C13H12BrN3O4 in Cc, No. 9 by r2SCAN+rVV10 shifted to the HSE06 gap -> direct absorption onset at α = 1 μm⁻¹ 3.67 eV, computed absorption edge offset above Eg 0.01 eV, direct absorption onset at α = 10 μm⁻¹ 3.73 eV, direct absorption coefficient at 589 nm 0.00 per μm, limiting efficiency of a 0.5-micrometre-thick solar cell based on the direct absorption spectrum 0.6 %
IKO6Ti in P312, No. 149 by DFT-r2SCAN -> electric field gradient (EFG) Vzz at oxygen nuclei 12.6 ×10²¹ V/m², O quadrupolar asymmetry parameter ηQ 0.12, O quadrupolar coupling magnitude 7.80 MHz, O NQR frequency ν_NQR (highest line) 2.33 MHz
C4CoO4Rb in C2/c, No. 15 by r2SCAN shifted to the HSE06 gap -> zero-frequency electronic refractive index 1.74, optical dielectric constant 3.02, 589 nm refractive index 1.79, long-wavelength refractive-index anisotropy 0.062, birefringence value (Δn) at λ = 589 nm 0.071, Abbe number 19
In3Sb3Zr10 in P-62m, No. 189 by DFT-r2SCAN -> ΔHf -0.6 eV/atom